Q: What does r²SCAN give for SrCu3Ag2 in Imm2?
A: The formation enthalpy is 0.06 eV/atom.

Task: estimate the GGA-PBEsol result for InBaGeH in No. 156 (remark: without LO-TO splitting).
Answer: highest Γ-point phonon frequency 988 cm⁻¹

Q: What does HSE give for GaSbTeO6 in No. 149?
A: The frequency of the lowest Γ-point optical mode (negative values denote imaginary frequencies) is 41.06 cm⁻¹.

Task: estimate the HSE result for cubic CdS in No. 216 (under biaxial strain of +1% in the (110) plane).
Answer: calculated E_g 1.82 eV
Measurements on unstrained CdS (sphalerite, F-43m) find a band gap of 2.42 eV (298 K).

Task: estimate the GGA-PBEsol result for Fe2Mn4GeSi in No. 115 (under 16 GPa pressure).
Answer: cell volume per atom 10.3 A^3/atom

Q: What does HSE give for SnB2TiS6 in No. 148?
A: The cell volume per atom is 20.3 A^3/atom.

Q: What does r²SCAN give for Sc3MgN in No. 221?
A: The a-axis lattice constant is 4.512 Å, the D_calc is 3.130 g/cm^3 and the nearest-neighbor distance averaged over all atoms is 2.443 Å.

Task: estimate the rVV10 result for NiCoS2 in P-4m2 (+1% uniaxial strain along [100]).
Answer: cell volume per atom 16.7 A^3/atom

Task: estimate the HSE result for Ga3InP2Sb2 in No. 38 (with the lattice vectors of InGa3P2As2).
Answer: calculated E_g 0.66 eV

Task: estimate the PBE0+SOC result for CsBaF3 in R3c.
Answer: cell volume per atom 25.3 A^3/atom

Task: estimate the r²SCAN result for Al3P2As in No. 119 (remark: doubtful).
Answer: CBM effective mass 0.33 m_e

Q: What does HISS give for CrB-type VB (uniaxial strain ε = -1.6% along [010])?
A: The calculated E_g is 0.00 eV.
When unstrained VB (Cmcm) is measured, the band gap is 0 eV (metallic, no gap).

Task: estimate the LDA result for Zn2CdMgS4 in No. 121 (uniaxial strain ε = +0.75% along [110]).
Answer: calculated lowest direct bandgap 1.832 eV

Task: estimate the rSCAN result for AgF2H in P63/mmc.
Answer: calculated lowest direct bandgap 2.016 eV

Task: estimate the HSE result for BaSiN2 in No. 122 (under biaxial strain of +2.4% in the (110) plane) (remark: without LO-TO splitting).
Answer: highest Γ-point phonon frequency 994 cm⁻¹

Task: estimate the PET-OMat-S (machine-learned potential) result for Cd3ZnSSe2Te in No. 8 (+3% strain along the [010] axis, no transverse cell relaxation).
Answer: strain energy 5.529 meV/atom and uniaxial stress σ (positive in tension) 2.008 GPa